Calculated properties

The band of the antisymmetric deformation of CH3 bonded to Si (6 modes per cell) at the reacting site after the step O-H* + SiMe3(NMe2) → O-SiMe3* + HNMe2 on α-cristobalite SiO2(101) with 4.9 single silanols per nm² (1.6 nm² cell) was studied in r2SCAN+rVV10 (remark: such values missed their lab check in r2SCAN+rVV10; the product may have lower forms), where its harmonic wavenumber (intensity-weighted mean) equals 1454 cm-1 and its harmonic wavenumber with D in place of H equals 1049 cm-1.